{"compound": "MgCd4S5", "space_group": "I-4", "method": "r²SCAN+rVV10 shifted to the HSE06 gap", "refractive index at long wavelengths": 2.22, "electronic permittivity": 4.94, "refractive index at 589 nm": 2.35, "birefringence at long wavelengths": 0.001, "birefringence at 589 nm": 0.000, "onset of direct absorption at 1 per μm [eV]": 2.60}
{"compound": "Hf₂NbSn", "space_group": "P4/mmm", "method": "r2SCAN", "electrons per atom (filled shells, Sn 5p)": 3.0, "band centre from the Fermi level (filled shells, Sn 5p) [eV]": -3.13}
{"compound": "silver hexafluoroantimonate", "space_group": "P4₂/mcm", "method": "r2SCAN", "energy above hull [meV/atom]": 0.0, "cohesive energy [eV/atom]": 3.56, "density [g/cm³]": 4.89, "formation energy with spin-orbit coupling [eV/atom]": -2.213, "experiment": "AgSbF6 (KSbF6 type, cubic, Ia-3): density = 4.75 g/cm³ (pycnometry)"}
{"compound": "LaInIrO₆", "space_group": "P3̄1c", "method": "r2SCAN", "gap slope with pressure [meV/GPa]": -2.6, "calculated gap slope with log volume [eV]": 0.33, "calculated least direct gap slope with log volume [eV]": 0.36, "log moment slope with log volume": 0.11, "hydrostatic bulk modulus [GPa]": 124}
{"compound": "C₅H₁₂N₂S", "space_group": "C2/c", "method": "r²SCAN+rVV10", "electrons per atom (filled shells, S 3p)": 4.5, "band centre from the valence band top (filled shells, S 3p) [eV]": -1.47}
{"compound": "Pt₅SiBi", "space_group": "P4/mmm", "method": "r2SCAN", "plasma frequency [eV]": 3.39, "rms Fermi velocity [×10⁵ m/s]": 3.82, "resistivity times mean free path [×10⁻¹⁶ Ω m²]": 17.7, "lowest plasma frequency [eV]": 3.34, "highest plasma frequency [eV]": 3.42, "resistivity times mean free path along best axis [×10⁻¹⁶ Ω m²]": 17.7}
{"compound": "La₂Zn₇Ge", "space_group": "P4̄m2", "method": "r2SCAN", "remark": "metallic, and in good metals electrons carry most of the heat", "bulk over shear modulus": 2.04, "longitudinal sound speed [km/s]": 4.30, "transverse sound speed [km/s]": 2.34, "mean sound speed [km/s]": 2.61, "Debye temperature [K]": 290, "minimum lattice thermal conductivity [W/(m K)]": 0.69}
{"compound": "MnV₂S₄", "space_group": "C2/m", "method": "r2SCAN", "site moments (Mn) [μB]": 4.21, "site moments (V) [μB]": -1.59}